Simulation summary

- Zr3O (R-3c): DFT (r2SCAN) rms vibrational amplitude of zirconium in the c direction at 298 K 0.066 Å, rms displacement of Zr perpendicular to c at 298 K 0.067 Å, rms vibrational amplitude of oxygen in the c direction at 298 K 0.070 Å, rms displacement of O perpendicular to c at 298 K 0.072 Å